Simulation summary

Formula & Symmetry & System & Theory & Remark & Result \\
\hline
Ca-Pd-Au compound Ca₄Pd₂Au & R-3m & (10-11) facet, slab thickness = 12.7 Å & DFT-r2SCAN & - & density of states N(E) averaged over approximately EF ± 0.2 eV 0.488 states/eV per atom \\
CrCoP & Pnma & (001) surface, 13.1 Å film & DFT-r2SCAN & doubtful & density of states N(E) averaged over approximately EF ± 0.2 eV 0.764 states/eV per atom; spin polarization ratio near the Fermi energy 20.31 %; largest local spin magnetic moment μ_spin 3.499 μ_B \\
rubidium tungsten bromide (Rb₂WBr₆) & Fm-3m & (111) facet, slab thickness = 11.9 Å & optB88-vdW & - & density of states N(E) averaged over approximately EF ± 0.2 eV 1.315 states/eV per atom \\
Ta2Pt & I4/mmm & - & DFT-PBEsol & - & density of states N(E) averaged over approximately EF ± 0.2 eV 0.950 states/eV per atom; mean Fermi velocity ⟨vF⟩ 3.962 10⁵ m/s \\
AsTe₃Y₄ (100) surface & I4/mmm & slab thickness = 12.0 Å & rev-vdW-DF2 & - & density of states N(E) averaged over approximately EF ± 0.2 eV 0.548 states/eV per atom \\
L12 Ir₃Ti (111) surface & - & slab thickness = 11.1 Å & DFT-r2SCAN & - & density of states N(E) averaged over approximately EF ± 0.2 eV 0.937 states/eV per atom \\
Mo-Co compound MoCo₅ & P-62m & (10-10) facet, slab thickness = 15.1 Å & vdW-DF2 & - & density of states N(E) averaged over approximately EF ± 0.2 eV 1.336 states/eV per atom; spin polarization ratio near the Fermi energy -32.66 %; largest local spin magnetic moment μ_spin 1.393 μ_B \\
Ta5Fe & P4/mmm & - & DFT-PBEsol & - & density of states N(E) averaged over approximately EF ± 0.2 eV 0.831 states/eV per atom; spin polarization ratio near the Fermi energy 5.64 %; Voigt–Reuss–Hill shear modulus 70.13 GPa; E_Hill 189.8 GPa; elastic constant C11 306.1 GPa; elastic constant C12 184.3 GPa \\